Computed values

With GGA-PBEsol, we obtain for Sn at the Σ3 (112)[1-10] symmetric tilt grain boundary in fcc Rh (one solute atom per 0.71 nm²) (remark: the same calculation in r2SCAN missed its lab check) a segregation energy from a substitutional site in bulk Rh (negative if bound) (most stable site) of -0.38 eV.